Computed values

Compound	System	Functional	Remark	Shortest pseudocubic lattice parameter [Å]	Intermediate pseudocubic lattice parameter [Å]	Long-axis lattice parameter of the pseudocubic cell [Å]
polar orthorhombic (Pca21) HfO2 with Y on 6.25% of the cation sites and compensating vacancies on 1.56% of the O sites	clamped to the polar phase's (111) plane at 0% biaxial strain, in its own lowest orientation, one quasi-random Hf30Y2O63 cell	DFT-LDA	not checked against measurements	4.994	5.033	5.189